| compound | space group | method | result |
|---|---|---|---|
| hexagonal ThIr5 | #191 | r2SCAN | ρ_calc 18.75 g/cm3; energy above the convex hull of competing phases 30 meV/atom; cohesive energy per atom 7.39 eV atom⁻¹; DOS at the Fermi level 0.99 per eV per atom |
| tetragonal BaCuSe2 | #129 | HSEsol | ρ_calc 6.05 g/cm3; energy above the convex hull of competing phases 34 meV/atom |
| tetragonal CuPt2S4 | #141 | HSE06 | ρ_calc 7.80 g/cm3; energy above the convex hull of competing phases 81 meV/atom |
| triclinic Cu8In4Al4SbTe15 | #1 | HSEsol | ρ_calc 5.76 g/cm3; energy above the convex hull of competing phases 31 meV/atom |